DFT results

(1 0 0) cubic Ga7AlP8 surface (F-43m), a half layer of Ga termination above 4 P, from the bulk band edges; r2SCAN; electron affinity (EA) 3.28 eV
delafossite LuAgO2 (R-3m), (01-15) surface, ending in half a plane of Ag over O, from the bulk band edges; r2SCAN; electron affinity (EA) 2.55 eV
(0 1 0) dittmarite-type NH4CoPO4·H2O surface, 2 H termination above N, 2 H and O, from the bulk band edges; r2SCAN+U+rVV10; electron affinity (EA) -0.03 eV
(1 0 0) orthorhombic Sr2YInS5 surface (Cmc21), Sr2YInS5 termination above Sr2YInS5, from the bulk band edges; r2SCAN; electron affinity (EA) 3.02 eV
(1 1 -1) monoclinic Cd2Si2AsP3 surface (C2), P termination above CdSi, from the bulk band edges; r2SCAN; electron affinity (EA) 3.89 eV
(0001) rhombohedral Ti2FeNiSb2 surface (R3m), Ti termination above Fe, from the bulk band edges; r2SCAN; electron affinity (EA) 2.55 eV
(1 0 1) monoclinic C7H6AgF3N4O3S surface (P21), H termination above F (out of CNHF), CNH (out of CNHF) and 2 C, from the bulk band edges; r2SCAN+rVV10; electron affinity (EA) 1.92 eV
orthorhombic CaAlO(BO3) (Ccc2), (1 3 0)-oriented surface, O termination above O (out of 3 O), CaAl, AlO, O2B, 2 O (out of 3 O), O and CaB, from the bulk band edges; r2SCAN; electron affinity (EA) 2.55 eV